DFT results

At the DFT (r2SCAN) level, In3Pd2Ba2 (space group C2/m) shows a V/N of 27.6 Å³ per atom. At the DFT (r2SCAN) level, ZnAu2Pt (space group P4mm) shows a zinc electric field gradient (Vzz) of -1.19 ×10²¹ V/m², a Zn quadrupolar asymmetry parameter ηQ of 0.00, an absolute value of eQV_zz/h at the zinc nucleus of 3.51 MHz and a position of the highest-frequency peak in the zinc NQR spectrum of 1.05 MHz. According to r2SCAN+rVV10, Bi3PoCl7 (space group P3m1) has an energy separation between the two highest valence bands of 0.16 eV. According to DFT (r2SCAN), InTa4SiC2 (space group P-6m2) has an indium electric field gradient (Vzz) of -19.4 ×10²¹ V/m², an In quadrupolar asymmetry parameter ηQ of 0.00, an absolute value of eQV_zz/h at the indium nucleus of 362 MHz, a position of the highest-frequency peak in the indium NQR spectrum of 60.3 MHz, a silicon electric field gradient (Vzz) of -4.37 ×10²¹ V/m² and a Si quadrupolar asymmetry parameter ηQ of 0.00. At the r2SCAN+U level, LiAc3Cr2O9 (space group C2) shows a mean Bader effective charge QB of Li of 0.90 e, a mean Bader effective charge QB of Cr of 2.04 e, a mean Bader effective charge QB of Ac of 2.29 e and a mean Bader effective charge QB of O of -1.32 e. At the r2SCAN+rVV10 level, K3H2Br3 (space group C2/m) shows a valence-band hole effective mass at an angle of 4° to the reciprocal axis a* of 2.2 m₀, a hole mass along the b-axis of 3.1 m₀ and a mh* (4° from c) of 7.2 m₀. At the r2SCAN+rVV10 level, Ca2PBr (space group R-3m) shows a modulus of rigidity of 25.8 GPa, a Young's modulus of 63.7 GPa, a Poisson's ratio (μ) of 0.23, a crystal density of 2.98 g/cc, a bulk modulus (K) of 39.5 GPa and an A^U of 0.14. At the DFT (r2SCAN) level, SnZnBa (space group P-6m2) shows a volume-specific absorption cross-section σ_abs/V of a small sphere in H₂O (400–700 nm) of 13 μm²/μm³ and a volume-specific absorption cross-section σ_abs/V of a small sphere in H₂O (700–1350 nm) of 4.1 μm²/μm³. At the r2SCAN+rVV10 level, MoSb (space group P4/nmm) shows a reflectance at a wavelength of 450 nm of 54 %, a reflectance at a wavelength of 550 nm of 54 %, a reflectance at a wavelength of 633 nm of 58 % and a reflectance at a wavelength of 650 nm of 58 %. At the DFT (r2SCAN) level, In8Cu4La (space group I4/mmm) shows a real permittivity ε′ at 633 nm of -20 and an imaginary part of the dielectric constant at a wavelength of 633 nm of 28. At the r2SCAN+rVV10 level, HfSc3Sb4 (space group Cmmm) shows a ρλ along the worst axis of 24.4 ×10⁻¹⁶ Ω m². At the DFT (r2SCAN) level, the 121Sb Mössbauer spectrum of Sn2La4Sb (space group I-42d) shows a chemical isomer shift of antimony with respect to InSb of 1.14 mm/s, a signed quadrupole coupling constant (QCC) of Sb of -3.61 mm/s, an antimony electric field gradient (Vzz) of 8.24 ×10²¹ V/m² and a Sb quadrupolar asymmetry parameter ηQ of 0.00. According to DFT (r2SCAN), MnZr3Hf3Sb2 (space group P-62m) has a mean Bader effective charge QB of Hf of 0.81 e, a mean Bader effective charge QB of Zr of 1.09 e, a mean Bader effective charge QB of Mn of -2.03 e and a mean Bader effective charge QB of Sb of -1.85 e. At the DFT (r2SCAN) level, Zr4IrCu3 (space group R-3m) shows an unscreened intraband plasma energy of 3.32 eV, a lowest principal unscreened plasma frequency of 3.08 eV, an energy of the lowest plasmon mode of 13.90 eV, a plasmonic FOM (−Re ε/Im ε) at 633 nm of 0.47, a solar absorptivity of the opaque material of 40 % and a daylight transmittance of a 10 nm film of 34 %. According to DFT (r2SCAN), SnFe6V (space group P4/mmm) has a perceptual lightness L* of 79, a CIE a* of 0.00, a colour coordinate b* of -2 and a CIELAB chroma C* of 2. At the DFT (r2SCAN) level, CuCo3Mg2 (space group R-3m) shows a V/N of 13.5 Å³ per atom. At the DFT (r2SCAN) level, PbPd2Pr2 (space group P4/mbm) shows an interband imaginary permittivity ε″ at 0.5 eV of 75, an interband imaginary permittivity ε″ at 0.75 eV of 38, an interband imaginary permittivity ε″ at 1 eV of 31, an interband imaginary permittivity ε″ at 1.25 eV of 21, an interband imaginary permittivity ε″ at 1.5 eV of 21 and an interband imaginary permittivity ε″ at 2 eV of 15. According to DFT (r2SCAN), NbRh2Ir (space group P4/mmm) has a modulus of rigidity of 178 GPa, a Young's modulus of 446 GPa, a Poisson's ratio (μ) of 0.25, a crystal density of 14 g/cc, a bulk modulus (K) of 295 GPa and an A^U of 0.28. According to r2SCAN+rVV10, C5H9Cl2N3 (space group P2_1/c) has a valence-band hole effective mass at an angle of 3° to the reciprocal axis a* of 4.1 m₀, a hole mass along the b-axis of 5.5 m₀ and a mh* (3° from c) of 13 m₀. According to DFT (r2SCAN), body-centered cubic Al has a N(EF) of 0.39 per eV per atom. At the DFT (r2SCAN) level, CoMn2Ti3 (space group P4/mmm) shows a perceptual lightness L* of 77, a CIE a* of 1, a colour coordinate b* of -2 and a CIELAB chroma C* of 2. According to r2SCAN shifted to the HSE06 gap, SrC2-I has an E_onset (direct absorption, α = 1/μm) of 3.89 eV, a calculated E_onset − Eg of 0.94 eV, an E_onset (direct absorption, α = 10/μm) of 4.46 eV, an absorption coefficient at 589 nm from direct transitions of 0.00 per μm and an ideal solar cell efficiency for a 0.5 μm thick absorber with direct absorption only of 0.1 %. According to hybrid DFT (HSE06), TiBeRbS3 (space group Cmcm) has a calculated bandgap of 1.59 eV. At the DFT (r2SCAN) level, Mg4YBa3 (space group P4/mmm) shows a modulus of rigidity of 13.8 GPa, a Young's modulus of 34.0 GPa, a Poisson's ratio (μ) of 0.23, a crystal density of 3.30 g/cc, a bulk modulus (K) of 21.0 GPa and an A^U of 1.9.